amorphous-phase ZrSiO4, one Kr atom; transition-state theory on PBE0-D3(BJ) on r2SCAN+rVV10 geometries (remark: not checked against measurements; a learned potential made the glass; uncertain by an order of magnitude or more; a real film may be far more permeable; in some cells what the saddle joins is unconfirmed); log10 of the permeability in mol/(m s Pa) (dilute gas, 25 °C, median over 5 cells): -68.4; log10 of the permeability in mol/(m s Pa) (dilute gas, 200 °C, median over 5 cells): -48.5; log10 of the permeability in mol/(m s Pa) (dilute gas, 400 °C, median over 5 cells): -38.4; log10 of the permeability in mol/(m s Pa) (dilute gas, 900 °C, median over 5 cells): -28.2